Calculated properties

a-InGaZnO (In:Ga:Zn = 1:3:6), O atom (bonded to 3 Ga; 3.05 Å from the defect) at an O vacancy holding one H (charge +1; as H on metal; the missing O was bonded to 1 In, 1 Ga and 2 Zn; nearest metals Zn at 1.9 Å, Zn at 2.0 Å, Ga at 2.4 Å, In at 2.4 Å and Zn at 2.9 Å) | r²SCAN (remark: such values missed their lab check; a learned potential made the glass) | C_Q(¹⁷O): 4.81 MHz | electric field gradient asymmetry parameter: 0.64
O(2×2)/Ru(0001) surface with hcp-site O at 1/4 ML coverage, Cl atom (bonded to S; one of 2 alike) of intact adsorbed SOCl2, coverage 0.99 per nm² | RPBE ΔSCF on r2SCAN+rVV10 geometries (remark: not checked against measurements; at best metastable, as a reacted form is lower) | BE(Cl 2p3/2) + Φ(adsorbate-free surface) − BE(Cl 2p3/2, Cl bonded to S in SOCl2 gas): -3.03 eV
GaN, Ge_Ga–Cd_Ga pair, charge +1, spin 1/2, about C1 symmetry, nucleus: Ga with 4 N at 1.93 to 1.97 Å, 5.16 Å from the atom with the most spin | PBEsol on HSE06 geometries | ⁶⁹Ga quadrupole coupling constant: 4.37 MHz | spin-up minus spin-down electron count in the atom's Voronoi cell: 0.003 electrons
a-InGaZnO (In:Ga:Zn = 3:1:1), O atom (bonded to 2 In, 1 Ga and 1 Zn; to 1 In, 1 Ga and 1 Zn without the defect; 2.91 Å from the defect) at an O vacancy (charge 0; the missing O was bonded to 2 In and 2 Zn; nearest metals In at 1.6 Å, In at 1.8 Å, Zn at 2.3 Å, Zn at 2.5 Å and Zn at 3.2 Å) | r²SCAN (remark: not checked against measurements; a learned potential made the glass; includes a lasting rearrangement of the glass; with the core hole its sign may differ) | initial-state O 1s core-level shift (CLS) from the mean O binding energy in the defect-free film: -0.40 eV | O 1s binding energy shift in the initial-state approximation, relative to the same atom without the defect: 0.12 eV